Formula; System; Method; Remark; Result
TaN(001)/a-HfO₂/TaN(001) stack with 4.8 extra O atoms per nm²; "Ta atom (bonded to 4 N at 2.10 to 2.28 Å and 1 O at 2.16 Å; 2.3 Å from the defect's centre; in the electrode's outer plane) at an N vacancy (0.3 Å outside the electrode's outer plane) in a stack"; PBEsol ΔSCF on r2SCAN geometries; "atoms' shifts narrowly missed their lab check; one small model of the interface; the stack has a lower, rebuilt form; includes a wider rearrangement of the stack; atoms move off their sites"; "Fermi-referenced Ta 4f binding energy of the solid minus the vacuum-referenced value for TaF₅ gas -11.66 eV; Ta 4f core-level shift relative to the mean binding energy inside the defect-free electrode -0.27 eV; initial-state (IS) core-level shift ΔEIS of Ta 4f, with the mean binding energy inside the electrode of the defect-free system taken as zero -0.34 eV; final-state (FS) part of the tantalum 4f photoemission shift from the average line inside the electrode before the defect is introduced 0.07 eV"
amorphous Al2O3 between TaN(001) electrodes; "Ta atom (bonded to 6 N at 2.05 to 2.29 Å and 2 Ta at 2.74 to 2.79 Å; 4.2 Å into the electrode from the electrode's outer plane) in a stack"; LAK ΔSCF on r2SCAN geometries; "atoms' shifts narrowly missed their lab check; one small model of the interface; the stack has a lower, rebuilt form"; "Fermi-referenced Ta 4f binding energy of the solid minus the vacuum-referenced value for TaF₅ gas -12.15 eV; Ta 4f chemical shift from the mean binding energy in the electrode interior -0.47 eV"